| Compound | Symmetry | Method | Remark | Migration barrier for O by vacancies in all three directions [eV] |
|---|---|---|---|---|
| Y3RuO7 | C222_1 | r2SCAN (on a learned potential's structures, which DFT didn't relax again where its forces were small, with any size correction from that potential's own relaxations) | here with no correction for the supercell's size | 1.37 |